Calculated properties

decomposition of adsorbed Mo(CH2CHCH2)(CO) to adsorbed Mo(CO) and adsorbed CH2CHCH2 on the Mo(111) surface by optB88-vdW//rev-vdW-DF2 (remark: this method puts whole depositions too far uphill) => reaction energy for separately adsorbed reactants and products 0.37 eV
Ru(0001) with a terrace F density of 1.0 per nm², etch step *RuOF + *F → RuOF2(g) (the Ru is an adatom, and takes F from the terrace), 1.01 nm² supercell by RPBE//r2SCAN+rVV10 (remark: not checked against measurements; its electronic state is in doubt) => reaction energy to the adsorbed products, before desorption 0.25 eV